First-principles data

| Formula | System | Theory | Remark | E<sub>ads</sub> for reactive adsorption from the gas phase (negative if exothermic) [eV] |
|---|---|---|---|---|
| hexafluoroacetylacetone (enol) adsorbed on fluorinated bixbyite Y2O3(111), with 3.1 bridging F per nm² | coverage 0.52 per nm², reacted: split into C5HO2F6 (on Y) and H (on O), 1 O-H bond opened | HSE06-D3//r2SCAN+rVV10 | not checked against measurements; other products may be lower | -2.98 |
| HCOOH on hydroxyl-covered β-Ga<sub>2</sub>O<sub>3</sub>(010), terminal OH density 5.8 nm⁻², bridging OH density 5.8 nm⁻² | coverage 0.73 per nm², reacted: split into CHO2 (on Ga) and H (on O), 1 O-H bond opened | ωB97M-V//r2SCAN+rVV10 | not checked against measurements; other products may be lower | -1.32 |
| MoO<sub>2</sub>Cl<sub>2</sub> on Si(111) terminated by one OH group per surface Si atom | coverage 0.87 per nm², reacted: split into MoOCl2 (on O) and O (on Si), 1 Mo-O bond opened | rev-vdW-DF2//r2SCAN+rVV10 | not checked against measurements; an idealized termination; other products may be lower | -1.22 |
| HBr adsorbed on bare monoclinic ZrO2(001) | coverage 0.93 per nm², reacted: split into Br (on Zr) and H (on O), 1 Br-H bond opened | ωB97M-V//r2SCAN+rVV10 | not checked against measurements; the surface is metastable, as it has a lower form | -3.08 |
| O<sub>3</sub>/anatase-TiO<sub>2</sub>(001), clean surface | coverage 0.78 per nm², reacted: split into O2 (on O and Ti) and O (on O and Ti), 1 O-O bond opened | rev-vdW-DF2//r2SCAN+rVV10 | the real surface's reconstruction is left out; the surface is metastable, as it has a lower form; other products may be lower | -1.75 |
| GaMe3 adsorbed on α-cristobalite SiO2(101) with 4.9 OCH3 per nm² | coverage 0.61 per nm², reacted: split into GaC2H6 (on O) and C2H6 (with CH3 from the surface, unbound), 1 Ga-C bond opened | HSE06-D3//r2SCAN+rVV10 | not checked against measurements; other products may be lower | -2.27 |
| XeF<sub>2</sub>/GaN(10-10) adsorption system with a bare substrate | coverage 1.01 per nm², reacted: split into Xe (unbound) and 2 × F (on Ga), 2 Xe-F bonds opened | ωB97M-V//r2SCAN+rVV10 | not checked against measurements; other products may be lower | -5.33 |
| acetylacetone (enol) adsorbed on β-Si3N4(10-10) with 4.5 NH2 and 4.5 NH per nm² | coverage 0.76 per nm², reacted: split into C5H7O2 (unbound) and H (on N), 1 O-H bond opened | r2SCAN+rVV10 | not checked against measurements; other products may be lower | -1.07 |